Simulation summary

r2SCAN+rVV10 predicts that one H2O molecule in low-density amorphous SiO₂ (most favorable site in one cell, center to nearest glass atom 2.99 Å before insertion, shortest contact after insertion 2.39 Å for H–O, no thermal motion) (remark: the glass is a bond-switching model) has a harmonic wavenumber of the guest with the glass held still (highest mode) of 3830 cm-1, a harmonic wavenumber of the guest with the glass held still (2nd highest mode) of 3740 cm-1, a harmonic wavenumber of the guest with the glass held still (3rd highest mode) of 1610 cm-1, a harmonic wavenumber of the guest with the glass held still (4th highest mode) of 360 cm-1, a harmonic wavenumber of the guest with the glass held still (5th highest mode) of 310 cm-1 and a harmonic wavenumber of the guest with the glass held still (6th highest mode) of 260 cm-1.

r2SCAN+rVV10 gives one H2O molecule in carbon-doped oxide (SiCOH) with two CH3 for every three Si (amorphous Si₂₇C₁₈O₄₅H₅₄ model) (most favorable site in one cell, center to nearest glass atom 2.23 Å before insertion, shortest contact after insertion 1.88 Å for H–O, no thermal motion) (remark: the glass is a bond-switching model) a harmonic wavenumber of the guest with the glass held still (7th highest mode) of 190 cm-1, a harmonic wavenumber of the guest with the glass held still (8th highest mode) of 140 cm-1 and a harmonic wavenumber of the guest with the glass held still (9th highest mode) of 110 cm-1.